Calculated properties

Q: What does r²SCAN with semicore states give for an In atom (bonded to 6 O at 2.09 to 2.53 Å) in amorphous In-Ga-Zn oxide (In:Ga:Zn = 2:1:1) (defect-free, quenched sample 2) (remark: such values missed their lab check, which had only other elements; a learned potential made the glass)?
A: The ¹¹⁵In nuclear quadrupole coupling constant (C_Q) is -251 MHz.

Q: What does PBE0-D3(BJ)/SMD//B3LYP-D4 give for the aqueous cleavage of the Si-N bond of Si(OH)3-N(SiH3)2 (a cluster model of silicon nitride) by HO2⁻ (keeping its O-O bond) (3 added explicit waters, c(etchant) = 1 mol/L, along the associative path) (remark: this method missed its lab check; ωB97M-V's Si-N barriers are far below those from measured etch rates)?
A: The Gibbs energy of activation at 25 °C taken as the largest increase from the reactants or any preceding minimum is 76.8 kJ mol⁻¹ and the decadic logarithm of the Eyring–Polanyi rate per bond in s⁻¹ at 25 °C with etchant at 1 mol dm⁻³ is -0.7.

Task: estimate the r²SCAN+rVV10//rev-vdW-DF2 result for atomic H adsorbed on Mo(110) precovered with 2.3 PhEt per nm² (1.75 nm² cell, PhEt: ethylbenzene) (remark: the same calculation in rev-vdW-DF2 missed its lab check on clean surfaces).
Answer: formation energy w.r.t. H2 gas -0.79 eV

Task: estimate the r2SCAN meta-GGA result for an O atom (bonded to 2 Ga and 1 Zn; 2.83 Å from the defect) at an O vacancy holding one H (charge +1; as H on metal; the missing O was bonded to 1 Ga and 2 Zn; nearest metals Ga at 1.8 Å, Zn at 2.0 Å, Zn at 2.5 Å, Zn at 3.5 Å and Zn at 3.7 Å) in a-In–Ga–Zn–O with cation ratio In:Ga:Zn = 1:1:2 (remark: not checked against measurements; a learned potential made the glass; without the cell's charged background, about 0.2 eV higher per unit of positive charge; with the core hole its sign may differ).
Answer: initial-state O 1s binding energy relative to the average for oxygen in the defect-free film 0.36 eV and initial-state O 1s core-level binding energy shift relative to the same atom in the defect-free structure 0.30 eV

Q: What does ωB97M(2)//PBE0-D3(BJ) give for the gas-phase reaction Ta(OEt)5 + H2O → Ta(OH)(OEt)4 + EtOH (remark: not checked against measurements)?
A: The molar enthalpy of reaction, Δ_rH_m, at 298 K is 14.4 kJ mol⁻¹.

Task: estimate the PBE0-D3(BJ) on r²SCAN+rVV10 geometries result for the reaction Si-O + H2O → Si-OH + H-O of one molecule with one Si-O bond in amorphous organosilicate dielectric (SiCOH) averaging 0.67 methyl groups per silicon atom (simulated as Si27C18O45H54) (for cleavage of one 1.63 Å bond selected for a low transition-state energy, where the attacked Si has 4 O neighbors and the departing O has 2 Si neighbors, with an Si–O–Si angle of 126°) (remark: the same calculation in r2SCAN+rVV10 missed its lab check on reaction energies; the glass is a bond-switching model).
Answer: overall reaction energy from the free gas molecule and guest-free glass to the product (negative if downhill) -0.31 eV

Task: estimate the PBE0-D3(BJ)//ωB97X-D3(BJ) (ωB97X-V for some structures) result for the reactant complex of the gas-phase oxidative addition MoCp(CO)(NO) + H2O → MoHCp(OH)(CO)(NO) (multiplicity: singlet) (remark: not checked against measurements).
Answer: H − H(separated reactants) at 298 K -91.9 kJ mol⁻¹

Q: What does r²SCAN-D4//ωB97X-D3(BJ) give for the gas-phase ion-pair formation e⁻ + MoMe(CO) → MoMe⁻ + CO⁺ + e⁻ (remark: not checked against measurements)?
A: The thermochemical onset at 0 K is 14.58 eV.

Task: estimate the B3LYP-D4/C-PCM result for the second intermediate in the aqueous cleavage of the Si-O bond of Si(NH2)3-OSiH3 (a cluster model of silicon oxynitride) by acid hydrolysis with H3O⁺ (3 further explicit waters, etchant at 1 mol/L, associative path; at this point: adduct).
Answer: Si–O distance to the leaving group 1.654 angstrom

Task: estimate the transition-state theory on r²SCAN+rVV10 result for the etch step (*Ge)(*GeH)(*Si)SiH + H2O(g) → (*GeH)(*Si)SiH(OH) + *GeH (H2O breaking the Si-Ge back bond) on (100) surface of Si0.5Ge0.5 in the 2×1 reconstruction with one H at each end of every dimer (target Si bound before the step to H at 1.49 Å, another Si at 2.36 Å and two Ge neighbours at 2.40 and 2.45 Å, 2.40 Å bond severed, in-plane cell area 1.22 nm²) (remark: this method missed its lab check on barriers; one random arrangement of the alloy).
Answer: log base 10 of the number of barrier crossings per second per open site from the gas at 25 °C and 1 Torr -16.9, log base 10 of the number of barrier crossings per second per open site from the gas at 250 °C and 1 Torr -8.7, log base 10 of the number of barrier crossings per second per open site from the gas at 600 °C and 1 Torr -4.2, log10 of the rate constant in s⁻¹ for reaction from the adsorbed state at 25 °C -11.7 and log10 of the rate constant in s⁻¹ for reaction from the adsorbed state at 250 °C -2.2

Task: estimate the RPBE//r²SCAN+rVV10 result for the reaction Si2H6(g) → SiH3* + SiH3* (dissociative adsorption) at two bonded surface atoms (bare Si and bare Si) on hydrogen-passivated silicon (110) surface outside the reaction site (1.25 nm² surface cell) (remark: not checked against measurements).
Answer: E_ads before reaction (negative = bound) 0.19 eV and product energy referenced to the separated reactants -1.51 eV

Task: estimate the harmonic transition-state theory on rev-vdW-DF2 result for the elementary step Al(C2H5)Cl2* → Al(C2H5)Cl* + Cl* at the Al/Ir-terminated (110) surface of IrAl (remark: this method missed its lab check on barriers).
Answer: log10 of the forward rate constant in s⁻¹ at 200 °C 9.7, log10 of the forward rate constant in s⁻¹ at 300 °C 10.2, log10 of the forward rate constant in s⁻¹ at 400 °C 10.7, log10 of the reverse rate constant in s⁻¹ at 300 °C, per site at unit coverages 10.3 and log10 of the reactive sticking coefficient at 300 °C 0.0

Task: estimate the r2SCAN meta-GGA result for a Zn atom (bonded to 5 O; 3.49 Å from the defect) at an O vacancy (charge 0; the missing O was bonded to 3 In and 2 Zn; nearest metals In at 1.5 Å, Zn at 2.2 Å, Zn at 2.3 Å, In at 2.6 Å and In at 2.6 Å) in amorphous ternary oxide containing indium and zinc in a mole ratio of 1 to 5 (remark: such values missed their lab check; a learned potential made the glass).
Answer: ⁶⁷Zn C_Q 13.0 MHz and EFG tensor asymmetry 0.78

Q: What does PBEsol on r²SCAN+rVV10 geometries give for a free-standing (001) film of 6 cation layers cut from polar orthorhombic (Pca21) HfO2 (polar axis c, 1×2 cell, with 2 × (OH⁻ added on the positive face and H⁺ added on the negative face), doped with 2 Nd for Hf and 1 O vacancy per 52 Å² cell, dopants in the outermost cation layer at the polarization's positive face) (remark: the same calculation in r2SCAN+rVV10 missed its lab check; the doped film is only metastable with the dopants in the middle)?
A: The segregation energy from the film's middle (negative if favorable) is -0.531 eV per Nd.

Q: What does r²SCAN+rVV10 give for the reaction Hf(NEtMe)4 → Hf(NEtMe)3* + NEtMe* (Hf(NEtMe)4 = tetrakis(ethylmethylamido)hafnium) at a full inhibitor layer of aniline (bound by aniline → C6H6N* + ½ H2; 1.9 per nm²) on clean ruthenium (0001) surface (1.57 nm² supercell)?
A: The q_Bader of the reacting Ru atom at the transition state is 0.17 e, the q_Bader of the reacting Hf atom at the transition state is 2.38 e and the q_Bader of the reacting N atom at the transition state is -1.11 e.

Task: estimate the ωB97M-V//ωB97X-D3(BJ) result for the electron-attachment-induced cleavage of vapor-phase CrOBr2 into neutral CrOBr and the atomic bromine anion (remark: not checked against measurements).
Answer: thermochemical onset at 0 K -0.39 eV